formula & system & theory & remark & log10 of the defect's diffusivity in cm²/s (charge +1, at 100 °C) \\
\hline
interstitial H in amorphous InGaZnO4 (cooled at 270 K/ps) & mean over samples & HSE06 + transition-state theory with r2SCAN prefactors & a learned potential made the glass; the activation energy is too high, to judge by measurements & -18.7 \\